Computed values

Compound  Symmetry  Case  Functional  Remark  Highest zone-center phonon frequency [cm⁻¹]
RbCO3  R-3c  -2.4% biaxial strain in the (11-20) plane  PET-OMat-S (machine-learned potential)  doubtful: the result may have an error that comes from the set-up or the analysis; without LO-TO splitting  1373